DFT results

| crystal | space group | method | modulus of rigidity (G) [GPa] | modulus of elasticity [GPa] |
|---|---|---|---|---|
| KBiRe2O6 | Pmn21 | r2SCAN+rVV10 | 76 | 196 |
| FeTi15C16 | Im-3m, cubic | r2SCAN | 191 | 460 |